{"formula": "antipolar orthorhombic (Pbca) ZrO2 with Sc on 3.12% of the cation sites and Cl on 1.56% of the anion sites", "case": "stress-free, one quasi-random Zr31ScO63Cl cell", "xc": "r2SCAN+rVV10", "remark": "not checked against measurements", "shortest pseudocubic lattice parameter [angstrom]": 5.045, "second-longest pseudocubic lattice parameter [angstrom]": 5.094, "long-axis lattice parameter of the pseudocubic cell [angstrom]": 5.273}
{"formula": "β-Ga₂O₃", "case": "Pb atom occupying a Ga lattice site (PbGa), q = +1 defects on Ga(oct) sites at 1E20/cm³, excl. free-carrier scattering", "xc": "PBEsol (partly with r2SCAN force constants) + T-matrix and Boltzmann transport", "remark": "the same calculation in r2SCAN missed its lab check on dopants that give free carriers; the defect's scattering is probably a little low; the longest shear waves are probably too slow", "mean phonon-defect scattering rate at 1 THz (force-constant perturbation only) [ns⁻¹]": 0.15}
{"formula": "wurtzite AlN", "sg": "P63mc", "case": "Ti on Al's site, charge -1, spin 1, about C3v symmetry, nucleus: Al with 4 N at 1.83 to 1.90 Å, 3.15 Å from the atom with the most spin, mean of 6 alike", "xc": "HSE06 hybrid DFT", "e²qQ/h of ²⁷Al [MHz]": -4.28, "electric field gradient asymmetry parameter": 0.54, "Voronoi spin population of the atom [electrons]": 0.009, "PAW-sphere s spin population of the atom [electrons]": 0.002, "PAW-sphere p spin population of the atom [electrons]": 0.002, "Nd↑ − Nd↓ in the atom's PAW sphere [electrons]": 0.001}
{"formula": "rock-salt MgO", "case": "Ga atom occupying a Mg lattice site adjacent to a Mg-site vacancy (GaMg–VMg), charge +1, spin 1, about C2v symmetry, nucleus: O with 5 Mg at 2.14 to 2.23 Å, with the most spin, mean of 2 alike", "xc": "HSE06 hybrid DFT", "¹⁷O principal hyperfine coupling constant (smallest in magnitude) [MHz]": 36.1, "principal component of A(¹⁷O) with the second-largest magnitude [MHz]": 36.1, "¹⁷O principal hyperfine coupling constant (largest in magnitude) [MHz]": -141, "core-polarization contribution to the ¹⁷O isotropic hyperfine coupling constant [MHz]": 49.6}
{"formula": "bare TiO₂(101) in the anatase structure", "case": "reaction Ti(NMe2)3* → Ti(NMe2)2* + NMe2* (further dissociation; following Ti(NMe2)4 → Ti(NMe2)3* + NMe2*; the grafted Ti is bonded to three O of the surface), A_cell = 1.16 nm²", "xc": "HSE06-D3(BJ)//r2SCAN+rVV10", "calculated HOMO–LUMO gap of the thin slab before reaction (including surface states) [eV]": 2.28, "energy of the slab's highest occupied state with respect to vacuum prior to reaction [eV]": -5.46, "energy of the slab's lowest unoccupied state relative to the vacuum level before reaction [eV]": -3.18, "calculated band gap of the thin slab at the transition state (surface states included) [eV]": 2.26, "calculated E_gap (thin slab, incl. surface states, products adsorbed) [eV]": 2.32}
{"formula": "hydroxylated m-HfO₂(1̄11) slab with 2.3 singly coordinated and 2.3 bridge-bonded OH groups per nm² of surface", "case": "surface Hf atom (bonded to 6 O, and to Cl of the adsorbate; 1.8 Å below the adsorbate-free surface's top heavy atom; one of 2 alike) beside intact adsorbed SiMeCl3, θ = 0.76 nm⁻²", "xc": "PBEsol ΔSCF on r2SCAN+rVV10 geometries", "remark": "its lab check passed, but had no case like this; its calibration, in a metal, may not carry over; at best metastable, as a reacted form is lower; less sure for a transition metal in a compound", "Hf 4f7/2 core ionization energy (relative to the vacuum level of the surface with no adsorbate, calibrated using one experimental peak) [eV]": 21.02}
{"formula": "tetragonal (P42/nmc) Hf0.5Zr0.5O2 with Y on 12.5% of the cation sites and compensating vacancies on 3.12% of the O sites", "case": "clamped to the polar phase's (111) plane at -2% biaxial strain, in its own lowest orientation, one quasi-random Hf14Zr14Y4O62 cell", "xc": "r2SCAN meta-GGA", "remark": "the same calculation in r2SCAN+rVV10 missed its lab check", "energy relative to the polar orthorhombic Pca2_1 film [meV per formula unit]": -16.7}
{"formula": "H diffusing outward at the Ti(0001) surface", "case": "without tunnelling corrections, from the most favourable site 2.15–4.3 Å deep to the most favourable one in the first 2.15 Å below the surface, 1.9 H atoms/nm²", "xc": "r2SCAN+rVV10 + harmonic transition-state theory on rescaled rev-vdW-DF2 geometries and vibrations", "remark": "the same calculation in rev-vdW-DF2 missed its lab check; magnetic, but relaxed without spin", "log₁₀ k (T = 200 °C, k in s⁻¹)": 7.2, "log₁₀ k (T = 300 °C, k in s⁻¹)": 8.2, "log₁₀ k (T = 400 °C, k in s⁻¹)": 8.9}
{"formula": "indium gallium oxide (amorphous, 2 In per 1 Ga)", "case": "Ga atom (bonded to 4 O; 3.46 Å from the defect) at an O vacancy holding two H (charge +2; as one H on metal and a hydroxyl; the missing O was bonded to 1 In and 2 Ga; nearest metals Ga at 2.0 Å, Ga at 2.1 Å, In at 2.4 Å, In at 3.0 Å and Ga at 3.7 Å)", "xc": "r2SCAN meta-GGA", "remark": "not checked against measurements; a learned potential made the glass; without the cell's charged background, about 0.2 eV higher per unit of positive charge; with the core hole its sign may differ", "Ga 1s binding energy shift without final-state effects, relative to the Ga average in the defect-free film [eV]": 0.49, "defect-induced initial-state shift in the Ga 1s binding energy of the same atom [eV]": 0.12}
{"formula": "intermediate in the gas-phase ligand metathesis ReCl₅ + Al(CH₃)₃ → Re(CH₃)Cl₄ + Al(CH₃)₂Cl", "case": "2S + 1 = 3, old and new bonds coexisting", "xc": "ωB97M-V//ωB97X-D3(BJ)", "remark": "not checked against measurements; strong spin-orbit coupling is left out", "ΔH(298 K) relative to separated reactants [kJ/mol]": -104.4}
{"formula": "substitutional nitrogen (N_O) with additional hydrogen near the a-Al₂O₃/a-InGaZnO₄ heterointerface", "case": "distance from interface 2 into the amorphous InGaZnO₄: 6.6 Å", "xc": "HSE06 hybrid DFT", "remark": "one site in one model; a metastable level; the passivant doesn't stay bonded at the defect; includes a wider rearrangement of the stack; an unsure charge correction; this method missed its lab check", "Et − Ev (+5/+4), a-InGaZnO₄ [eV]": 1.33}
{"formula": "bare a-Al₂O₃ surface", "case": "recoil ejection of O from the surface, O knocked outward at 0° to the surface normal, no atom higher, 2 O-Al bonds to the substrate, 1.11 nm² supercell at 0 K", "xc": "r2SCAN meta-GGA", "remark": "not checked against measurements; a learned potential made the glass", "neutral O removal energy at frozen geometry [eV]": 8.59}